DFT results

formula, system, method, remark, isotropic ¹³⁹La hyperfine coupling a [MHz], axial ¹³⁹La hyperfine coupling b (A∥ = a + 2b) [MHz]
hexagonal lanthanum oxide, "F(O)-Zr(La) complex, charge -1, spin 1/2, on the O site with 6 La at a mean 2.73 Å, about C1 symmetry, nucleus: La with 7 O at 2.40 to 3.01 Å, 3.74 Å from the atom with the most spin", DD-PBE0 on HSE06 geometries, the cell is far too small for this state; the isotropic part lacks core polarization, 16.0, 8.84